First-principles data

According to r²SCAN, a neutral Ba vacancy (12-fold site) in Ba2V2O5 (P4/mmm) (36-atom cell, from the pure elements) (remark: doubtful: the cells may be in different spin or electronic states, so their differences needn't come from the stated change) has an E_f of 2.01 eV.